First-principles data

formula	symmetry	method	G_Hill [GPa]	polycrystalline Young's modulus (Hill) [GPa]	stiffness matrix element C11 [GPa]	stiffness matrix element C12 [GPa]	stiffness matrix element C13 [GPa]	stiffness matrix element C33 [GPa]
Fe4Co4Ni5	No. 87	PET-OMat-S (machine-learned potential)	78.16	205.4	253.1	146.8	154.3	237.4
MgSc6Sn	P-6m2	PET-OMat-S (machine-learned potential)	33.83	84.39	97.35	36.72	32.75	101.7
Mg2OS	No. 122	PBEsol	25.43	69.18	116.9	72.33	77.39	79.78
CrCo8	No. 139	MACE-MPA-0 (machine-learned potential)	111.1	282.6	385.0	83.32	158.6	287.7